Formula; Symmetry; Case; Method; Remark; Conduction-band effective mass [m_e]
W2SSe3; P3m1; -1.5% uniaxial strain along [1-100]; LDA (VWN); doubtful; 0.44
SnSi4Ge5; I-4m2; -; GFN1-xTB (tight binding); doubtful: the gap is so narrow that the bands may be inverted; 0.24
ZnCdSi2O6; Cm; -1.5% biaxial strain in the (010) plane; PBE+D3; -; 0.32
InAlO3; R3c; -0.75% uniaxial strain along [1-100]; DFT (PBEsol); -; 0.29